First-principles data

crystal & space group & functional & result & experimental value \\
\hline
BaPtBe & Cmce, No. 64 & r²SCAN+rVV10 & formation energy per atom -0.58 eV per atom & - \\
LuMoRu2 & Fm-3m & r²SCAN+rVV10 & net magnetization 0.00 Bohr magnetons per atom & - \\
Li2GeF6 & P-31m & r²SCAN+rVV10 & electron band mass 0.88 mₑ & - \\
Ge: germanium with 1 B, 1 C and 1 H added, and 2 Ge removed, structure cabcd5 & - & PBEsol & energy referenced to the starting point 0.42 eV & - \\
Ni$_{7}$CuSb$_{2}$ & C2/m, No. 12 & r2SCAN & formation energy per atom -0.04 eV per atom & - \\
SiO2: α-quartz with 1 B and 2 N added, and 1 O and 1 Si removed, structure a84376 & - & PBEsol & energy referenced to the starting point -1.59 eV & - \\
Er$_{2}$Ru$_{2}$Sn & Cmmm, No. 65 & r2SCAN & mean atomic volume 22.1 Å3/atom & - \\
AlAs grown cation-first on GaSb that is strained by +0% & - & PBEsol & absolute strain in the barrier layer 7.70 % & - \\
ZrNBr & R$\bar{3}$m, No. 166 & HSE06 & theoretical direct band gap 3.06 eV & - \\
Li$_{7}$O$_{2}$I$_{3}$ & I4/mmm, No. 139 & DD-r²SCANH with spin-orbit coupling & bandgap difference (lowest direct − fundamental, DD-r2SCANH) 0.35 eV & - \\
cassiterite (SnO$_{2}$) & - & r2SCAN & ρ 6.90 g cm⁻³; E$_{coh}$ 4.85 eV per atom & density = 6.95 g/cm³ (298 K), cohesive energy = 4.76 eV per atom (heats of formation) \\
La2ON & I41/amd & r2SCAN & mean atomic volume 17.8 Å3/atom & - \\